Computed values

According to a collision-limit estimate on r2SCAN-D4//PBE0-D3(BJ), the gas-phase reaction GaCl3(SMe2) → GaCl3 + Me2S (remark: not checked against measurements) has a log10 k_∞ (s⁻¹), upper bound, 200 °C of 5.2, a log10 k_∞ (s⁻¹), upper bound, 300 °C of 7.5 and a log10 k_∞ (s⁻¹), upper bound, 400 °C of 9.0.

At the a collision-limit estimate on ωB97M-V//PBE0-D3(BJ) level, the gas-phase reaction GeH3Et → GeH2Et + H (remark: not checked against measurements) shows a log10 k_∞ (s⁻¹), upper bound, 200 °C of -22.0, a log10 k_∞ (s⁻¹), upper bound, 300 °C of -15.2 and a log10 k_∞ (s⁻¹), upper bound, 400 °C of -10.4.

According to a collision-limit estimate on ωB97M(2)//PBE0-D3(BJ), the gas-phase reaction Ni(OAc)2 → Ni(OAc) + OAc (remark: not checked against measurements; a ground state's spin is unsure) has a log10 k_∞ (s⁻¹), upper bound, 200 °C of -23.4, a log10 k_∞ (s⁻¹), upper bound, 300 °C of -15.9 and a log10 k_∞ (s⁻¹), upper bound, 400 °C of -10.6.

According to a collision-limit estimate on CCSD(T)//PBE0-D3(BJ), the gas-phase reaction TaMeF4 → TaMeF3 + F (remark: not checked against measurements) has a log10 k_∞ (s⁻¹), upper bound, 200 °C of -48.1, a log10 k_∞ (s⁻¹), upper bound, 300 °C of -36.6 and a log10 k_∞ (s⁻¹), upper bound, 400 °C of -28.5.

At the a collision-limit estimate on CCSD(T)//PBE0-D3(BJ) level, the gas-phase reaction [Mg(NH2)2]2 → 2 Mg(NH2)2 (remark: not checked against measurements) shows a log10 k_∞ (s⁻¹), upper bound, 200 °C of -9.7, a log10 k_∞ (s⁻¹), upper bound, 300 °C of -4.7 and a log10 k_∞ (s⁻¹), upper bound, 400 °C of -1.2.

At the a collision-limit estimate on r2SCAN-D4//PBE0-D3(BJ) level, the gas-phase reaction SiF3Cl → SiF2Cl + F (remark: not checked against measurements) shows a log10 k_∞ (s⁻¹), upper bound, 200 °C of -53.9, a log10 k_∞ (s⁻¹), upper bound, 300 °C of -41.3 and a log10 k_∞ (s⁻¹), upper bound, 400 °C of -32.5.

According to a collision-limit estimate on ωB97M-V//PBE0-D3(BJ), the gas-phase reaction Si(OMe)3(OSiH3) → Si(OMe)3 + OSiH3 (remark: not checked against measurements) has a log10 k_∞ (s⁻¹), upper bound, 200 °C of -46.9, a log10 k_∞ (s⁻¹), upper bound, 300 °C of -35.3 and a log10 k_∞ (s⁻¹), upper bound, 400 °C of -27.2.

At the a collision-limit estimate on r2SCAN-D4//PBE0-D3(BJ) level, the gas-phase reaction NbCl4 → NbCl3 + Cl (remark: not checked against measurements) shows a log10 k_∞ (s⁻¹), upper bound, 200 °C of -28.5, a log10 k_∞ (s⁻¹), upper bound, 300 °C of -20.5 and a log10 k_∞ (s⁻¹), upper bound, 400 °C of -14.9.

At the a collision-limit estimate on ωB97M(2)//PBE0-D3(BJ) level, the gas-phase reaction SiMe2 → SiMe + Me (remark: not checked against measurements) shows a log10 k_∞ (s⁻¹), upper bound, 200 °C of -17.3, a log10 k_∞ (s⁻¹), upper bound, 300 °C of -11.3 and a log10 k_∞ (s⁻¹), upper bound, 400 °C of -7.0.

At the a collision-limit estimate on CCSD(T)//PBE0-D3(BJ) level, the gas-phase reaction SiCl2(NMe2)2 → SiCl(NMe2)2 + Cl (remark: not checked against measurements) shows a log10 k_∞ (s⁻¹), upper bound, 200 °C of -34.8, a log10 k_∞ (s⁻¹), upper bound, 300 °C of -25.7 and a log10 k_∞ (s⁻¹), upper bound, 400 °C of -19.2.

At the a collision-limit estimate on CCSD(T)//PBE0-D3(BJ) level, the gas-phase reaction HfCl3(OtBu) → HfCl2(OtBu) + Cl (remark: not checked against measurements) shows a log10 k_∞ (s⁻¹), upper bound, 200 °C of -38.7, a log10 k_∞ (s⁻¹), upper bound, 300 °C of -28.9 and a log10 k_∞ (s⁻¹), upper bound, 400 °C of -22.0.

At the a collision-limit estimate on ωB97M-V//PBE0-D3(BJ) level, the gas-phase reaction BH3(PMe3) → BH3 + PMe3 (remark: not checked against measurements) shows a log10 k_∞ (s⁻¹), upper bound, 200 °C of -0.3, a log10 k_∞ (s⁻¹), upper bound, 300 °C of 2.7 and a log10 k_∞ (s⁻¹), upper bound, 400 °C of 4.9.

According to a collision-limit estimate on CCSD(T)//PBE0-D3(BJ), the gas-phase reaction WCl5(NMe2) → WCl4(NMe2) + Cl (remark: not checked against measurements) has a log10 k_∞ (s⁻¹), upper bound, 200 °C of -6.4, a log10 k_∞ (s⁻¹), upper bound, 300 °C of -2.3 and a log10 k_∞ (s⁻¹), upper bound, 400 °C of 0.6.

At the a collision-limit estimate on r2SCAN-D4//PBE0-D3(BJ) level, the gas-phase reaction InMe2(hmds) → InMe2 + hmds (hmds: bis(trimethylsilyl)amido) (remark: not checked against measurements) shows a log10 k_∞ (s⁻¹), upper bound, 200 °C of -14.6, a log10 k_∞ (s⁻¹), upper bound, 300 °C of -8.4 and a log10 k_∞ (s⁻¹), upper bound, 400 °C of -4.1.

At the a collision-limit estimate on PBE0-D3(BJ) level, the gas-phase reaction BiH3 → BiH2 + H (remark: not checked against measurements) shows a log10 k_∞ (s⁻¹), upper bound, 200 °C of -9.7, a log10 k_∞ (s⁻¹), upper bound, 300 °C of -5.1 and a log10 k_∞ (s⁻¹), upper bound, 400 °C of -1.8.

According to a collision-limit estimate on r2SCAN-D4//PBE0-D3(BJ), the gas-phase reaction LaCl2(OSiMe3) → LaCl2 + OSiMe3 (remark: not checked against measurements) has a log10 k_∞ (s⁻¹), upper bound, 200 °C of -40.8, a log10 k_∞ (s⁻¹), upper bound, 300 °C of -30.3 and a log10 k_∞ (s⁻¹), upper bound, 400 °C of -23.0.

According to a collision-limit estimate on CCSD(T)//PBE0-D3(BJ), the gas-phase reaction FeCpCl(CO)2 → FeCp(CO)2 + Cl (remark: not checked against measurements; a large T1 diagnostic) has a log10 k_∞ (s⁻¹), upper bound, 200 °C of -15.7, a log10 k_∞ (s⁻¹), upper bound, 300 °C of -10.0 and a log10 k_∞ (s⁻¹), upper bound, 400 °C of -5.9.

At the a collision-limit estimate on ωB97M-V//PBE0-D3(BJ) level, the gas-phase reaction As(OH)3 → As(OH)2 + OH (remark: not checked against measurements) shows a log10 k_∞ (s⁻¹), upper bound, 200 °C of -23.6, a log10 k_∞ (s⁻¹), upper bound, 300 °C of -16.3 and a log10 k_∞ (s⁻¹), upper bound, 400 °C of -11.2.

At the a collision-limit estimate on CCSD(T)//PBE0-D3(BJ) level, the gas-phase reaction PCl2(OiPr) → PCl2 + OiPr (remark: not checked against measurements) shows a log10 k_∞ (s⁻¹), upper bound, 200 °C of -21.7, a log10 k_∞ (s⁻¹), upper bound, 300 °C of -14.4 and a log10 k_∞ (s⁻¹), upper bound, 400 °C of -9.3.

According to a collision-limit estimate on PBE0-D3(BJ), the gas-phase reaction Zr(OiPr)4 → Zr(OiPr)3 + OiPr (remark: not checked against measurements) has a log10 k_∞ (s⁻¹), upper bound, 200 °C of -30.7, a log10 k_∞ (s⁻¹), upper bound, 300 °C of -21.7 and a log10 k_∞ (s⁻¹), upper bound, 400 °C of -15.4.

According to a collision-limit estimate on CCSD(T)//PBE0-D3(BJ), the gas-phase reaction Si(nBu)(NMe2)3 → Si(NMe2)3 + nBu (remark: not checked against measurements) has a log10 k_∞ (s⁻¹), upper bound, 200 °C of -19.8, a log10 k_∞ (s⁻¹), upper bound, 300 °C of -12.6 and a log10 k_∞ (s⁻¹), upper bound, 400 °C of -7.5.

According to a collision-limit estimate on PBE0-D3(BJ), the gas-phase reaction RuI3 → RuI2 + I (remark: not checked against measurements; spin-orbit coupling is treated only roughly) has a log10 k_∞ (s⁻¹), upper bound, 200 °C of -2.9, a log10 k_∞ (s⁻¹), upper bound, 300 °C of 0.3 and a log10 k_∞ (s⁻¹), upper bound, 400 °C of 2.5.

According to a collision-limit estimate on ωB97M-V//PBE0-D3(BJ), the gas-phase reaction In(tBu)Cl2 → InCl2 + tBu (remark: not checked against measurements) has a log10 k_∞ (s⁻¹), upper bound, 200 °C of -4.8, a log10 k_∞ (s⁻¹), upper bound, 300 °C of -0.6 and a log10 k_∞ (s⁻¹), upper bound, 400 °C of 2.4.

According to a collision-limit estimate on PBE0-D3(BJ), the gas-phase reaction W(CO)5(py) → W(CO)4(py) + CO (py: pyridine) (remark: not checked against measurements) has a log10 k_∞ (s⁻¹), upper bound, 200 °C of -1.8, a log10 k_∞ (s⁻¹), upper bound, 300 °C of 1.7 and a log10 k_∞ (s⁻¹), upper bound, 400 °C of 4.2.

According to a collision-limit estimate on ωB97M-V//PBE0-D3(BJ), the gas-phase reaction SnH3(OH) → SnH2(OH) + H (remark: not checked against measurements) has a log10 k_∞ (s⁻¹), upper bound, 200 °C of -17.4, a log10 k_∞ (s⁻¹), upper bound, 300 °C of -11.4 and a log10 k_∞ (s⁻¹), upper bound, 400 °C of -7.2.

According to a collision-limit estimate on ωB97M(2)//PBE0-D3(BJ), the gas-phase reaction InH3(NH3) → InH3 + NH3 (remark: not checked against measurements) has a log10 k_∞ (s⁻¹), upper bound, 200 °C of 8.1, a log10 k_∞ (s⁻¹), upper bound, 300 °C of 9.5 and a log10 k_∞ (s⁻¹), upper bound, 400 °C of 10.4.

At the a collision-limit estimate on PBE0-D3(BJ) level, the gas-phase reaction Sc(dmamp)3 → Sc(dmamp)2 + dmamp (dmamp: 1-dimethylamino-2-methyl-2-propoxo) (remark: not checked against measurements; the functionals disagree widely) shows a log10 k_∞ (s⁻¹), upper bound, 200 °C of -32.5, a log10 k_∞ (s⁻¹), upper bound, 300 °C of -22.9 and a log10 k_∞ (s⁻¹), upper bound, 400 °C of -16.2.

According to a collision-limit estimate on CCSD(T)//PBE0-D3(BJ), the gas-phase reaction AgCl(SMe2) → AgCl + Me2S (remark: not checked against measurements) has a log10 k_∞ (s⁻¹), upper bound, 200 °C of 2.6, a log10 k_∞ (s⁻¹), upper bound, 300 °C of 5.2 and a log10 k_∞ (s⁻¹), upper bound, 400 °C of 7.0.

According to a collision-limit estimate on r2SCAN-D4//PBE0-D3(BJ), the gas-phase reaction SnCl3(SH) → SnCl3 + SH (remark: not checked against measurements) has a log10 k_∞ (s⁻¹), upper bound, 200 °C of -12.0, a log10 k_∞ (s⁻¹), upper bound, 300 °C of -6.9 and a log10 k_∞ (s⁻¹), upper bound, 400 °C of -3.3.

At the a collision-limit estimate on PBE0-D3(BJ) level, the gas-phase reaction InCl2(NiPr2) → InCl2 + NiPr2 (remark: not checked against measurements) shows a log10 k_∞ (s⁻¹), upper bound, 200 °C of -4.6, a log10 k_∞ (s⁻¹), upper bound, 300 °C of -0.3 and a log10 k_∞ (s⁻¹), upper bound, 400 °C of 2.7.

At the a collision-limit estimate on CCSD(T)//PBE0-D3(BJ) level, the gas-phase reaction WF2 → WF + F (remark: not checked against measurements; spin-orbit coupling is treated only roughly; a ground state's spin is unsure) shows a log10 k_∞ (s⁻¹), upper bound, 200 °C of -48.7, a log10 k_∞ (s⁻¹), upper bound, 300 °C of -37.1 and a log10 k_∞ (s⁻¹), upper bound, 400 °C of -28.9.

According to a collision-limit estimate on r2SCAN-D4//PBE0-D3(BJ), the gas-phase reaction IrCp(CO)(py) → IrCp(CO) + pyridine (py: pyridine) (remark: not checked against measurements; a ground state's spin is unsure) has a log10 k_∞ (s⁻¹), upper bound, 200 °C of 0.2, a log10 k_∞ (s⁻¹), upper bound, 300 °C of 3.6 and a log10 k_∞ (s⁻¹), upper bound, 400 °C of 5.9.